## tetragonal Na₃In₂F₅ [No. 139]
r2SCAN+rVV10 results
remark: doubtful: it includes the strain energy of another functional's geometry
E_form: -2.48 eV/atom

## monoclinic NaOH, uniaxially strained by +0.8% along [001]
HSE06@PBE results
calculated E_gap: 4.56 eV